Within GGA-PBEsol, the (010) facet of CrPdAs in #62 (7.5 Å film) is found to have a magnetic moment of 1.02 Bohr magnetons per atom.

Within DFT-LDA, a neutral Ni vacancy (13-fold site) in Ni6Zn2Ge in P-62m (27-atom cell, from the pure elements) (remark: doubtful: it includes the strain energy of another functional's geometry) is found to have a defect formation energy of 1.48 eV.

Rb2SrZn2Se2S2 in #8 was studied in revTPSS (remark: doubtful: it includes the strain energy of another functional's geometry), where its ΔHf equals -1.24 eV per atom.

Within DFT-LDA, neutral H_i in RbScS2O8 in #147 (36-atom cell, from the pure elements) (remark: doubtful: it includes the strain energy of another functional's geometry) is found to have a defect formation energy of 2.25 eV.

A (110) film of V5Cr3 (about 8 Å thick, with Fe for the outermost Cr) was studied in HSE06 hybrid DFT, where its average DOS within approximately ±0.2 eV of the Fermi level equals 0.713 states/eV per atom.

Within TPSS, P_C (site 1 of 6) in ordered Ge3.5Si1.5C3 in #8 (16.7% P) is found to have an average DOS within approximately ±0.4 eV of the Fermi level of 0.172 states/eV per atom.

Within HSE06 hybrid DFT, BaSr3Cu2Si4O14 in Cm is found to have a cell volume per atom of 14.3 Å³ per atom.

The (10-10) surface of Ca2PdAl3 in P63/mmc (14.5 Å film) was studied in HSE06 hybrid DFT, where its workfunction equals 2.94 eV.

Mn2TiS4 in #12 was studied in SevenNet-l3i5 (machine-learned potential), where its cell volume per atom equals 15.6 Å³ per atom.

Within HSE06 hybrid DFT, a neutral Pd vacancy (5-fold site) in LaPd2GaGe in P4/nmm (30-atom cell) is found to have an average DOS within approximately ±0.4 eV of the Fermi level of 0.546 states/eV per atom.

Within r2SCAN meta-GGA, neutral Al_Ag in AgAlSnSe4 in #74 (28-atom cell, from the pure elements) is found to have a defect formation energy of -0.85 eV.

Si_Ga (3-fold site) in GaB3N2P2 in #8 (1 in 4) was studied in r2SCAN+D3(BJ) (remark: doubtful: a label or description may not fit the structure that was computed), where its a-axis length equals 12.06 Å, its unit cell dimension b equals 2.876 Å and its unit-cell edge length c equals 10.04 Å.

Zr5NbAu2 in #115 was studied in r2SCAN meta-GGA, where its average DOS within approximately ±0.4 eV of the Fermi level equals 0.829 states/eV per atom and its mixing enthalpy with respect to Pm-3n Nb3Au and Pm-3n Zr3Au equals -4.756 meV per atom.

Within DFT-LDA, Mg3Ni2PdGa3 in P-6 (remark: doubtful: it includes the strain energy of another functional's geometry) is found to have a mixing enthalpy with respect to P-62m MgPdGa and P-62m MgNiGa of -11.14 meV per atom.

Within HSE06 hybrid DFT, the (110) facet of ScZrRuIn in #99 (4.5 Å film) (remark: doubtful: it includes the strain energy of another functional's geometry) is found to have a surface energy σ of 1.50 J m⁻².

Neutral V_O in Ir2InO6 in #162 (27-atom cell) was studied in r2SCAN meta-GGA (remark: doubtful), where its average DOS within approximately ±0.4 eV of the Fermi level equals 0.445 states/eV per atom, its M_tot per cell equals 4.657 μ_B and its maximum atom-resolved spin moment equals 0.521 μ_B.

Sr5Ca2 in C2/m was studied in r2SCAN+D4, where its cell volume per atom equals 52.1 Å³ per atom.

The (110) facet of Zr5Ru4Ni in #123 (6.8 Å film) was studied in HSE12s, where its average DOS within approximately ±0.2 eV of the Fermi level equals 0.566 states/eV per atom.

Y5PtSe4 in #139 was studied in r2SCAN+D3(BJ) (remark: doubtful), where its average DOS within approximately ±0.2 eV of the Fermi level equals 0.450 states/eV per atom.

The (010) surface of BiInO3 in Pna21 (5.6 Å film) was studied in GGA-PBEsol, where its valence band maximum below the vacuum level equals 5.20 eV.

Within DFT-LDA, Mn_Co in RhCo8S8 in #139 (1 in 16) is found to have an average DOS within approximately ±0.4 eV of the Fermi level of 0.525 states/eV per atom, a DOS spin polarization near EF of -8.93 %, a M_tot per cell of 1.789 μ_B and a maximum atom-resolved spin moment of 2.293 μ_B.

Within PET-MAD-S 1.6 (machine-learned potential), P_Se (3-fold site) in In3Se4 in #166 (1 in 16) (remark: doubtful: it includes the strain energy of another functional's geometry) is found to have a substitution energy of 1.35 eV.

Within r2SCAN meta-GGA, the (101) facet of VMo4Si3 in #140 (8.6 Å film) is found to have a surface energy σ of 2.53 J m⁻².

ordered Mg0.6Zn0.4 in #71 was studied in HSE03, where its average DOS within approximately ±0.2 eV of the Fermi level equals 0.279 states/eV per atom.

Within GGA-PBEsol, neutral Ag_i in NiAuAgIn2 in #156 (30-atom cell, from the pure elements) (remark: doubtful: the cell, or its vacuum, may be too small for this result) is found to have a defect formation energy of 0.34 eV.

Within HSE06 hybrid DFT, Ba3ZrFe2O9 in #164 is found to have a calculated E_LUMO − E_HOMO of 0.000 eV and a maximum atom-resolved spin moment of 3.711 μ_B.

LaMn6Sn4Ge2 in #191 was studied in r2SCAN meta-GGA, where its average DOS within approximately ±0.4 eV of the Fermi level equals 0.644 states/eV per atom, its DOS spin polarization near EF equals -39.12 % and its maximum atom-resolved spin moment equals 3.872 μ_B.

Ba2Pt6GeAs in #166 was studied in HSE06 hybrid DFT, where its calculated band-gap energy equals 0.00 eV.

Within r2SCAN+SOC, Ni_Ge in phenacite-type Ge3N4 (16.7% Ni) (remark: doubtful: the moment doesn't fit the electron count, so bands are partly filled on this k-mesh) is found to have a M_tot per cell of 2.247 μ_B, a maximum atom-resolved spin moment of 1.253 μ_B and a magnitude of the largest atomic orbital magnetic moment of 0.057 μ_B.

Within r2SCAN meta-GGA, Bi_Se (next to 2 Mo and 1 Zr) in a sheet of ZrMoSe4 (1 in 24) is found to have an a-axis length of 3.518 Å, a unit cell dimension b of 12.18 Å, a thickness d from the bottommost to the topmost atom of 3.802 Å, an average of the 3 shortest interatomic distances from the doping site of 3.023 Å and a relative change in area per atom of 0.277 %.

Cd10S2Te3Se5 in Pm was studied in r2SCAN+SOC (remark: doubtful: it includes the strain energy of another functional's geometry), where its mixing enthalpy with respect to Cm Cd5STe4 and Cm Cd5SSe4 equals 8.569 meV per atom.

Neutral V_O in Ra2CaSeO6 in #225 (40-atom cell) was studied in HSE06 hybrid DFT, where its calculated largest gap near EF equals 2.434 eV and its calculated E_LUMO − E_HOMO equals 2.434 eV.